Simulation summary

| compound | symmetry | system | functional | density of states within about 0.2 eV of the Fermi level [states/eV per atom] | energy relative to the unstrained cell [meV/atom] | uniaxial stress, positive in tension [GPa] |
|---|---|---|---|---|---|---|
| intermetallic CuNi3Sn2Bi | #8 | uniaxially strained by +2% along [001] | DFT-PBE | 0.585 | 1.128 | 0.954 |